Simulation summary

According to r²SCAN with half a core hole, an O atom (neighbours Zn at 1.98 Å (which has 5 O), Zn at 1.99 Å (5 O), Zn at 2.00 Å (5 O), In at 2.12 Å (5 O)) in a-InGaZnO (In:Ga:Zn = 5:1:6) (no defects, quench #4, broadening = 1 eV, energy calibrated to expt. ZnO peak) (remark: such values missed their lab check; a learned potential made the glass) has a photon energy of the 5th of 5 absorption maxima at the oxygen K edge of 546.6 eV.